When Cd3Mg3SSe5 in P3m1, #156 is calculated with WC, the me* is 0.13 m_e.

We ran SevenNet-l3i5 (machine-learned potential) on TiCoSi in Pnma, #62 (-2.4% isotropic strain within the (001) plane) and found that its average volume per atom is 12.7 Å³ per atom.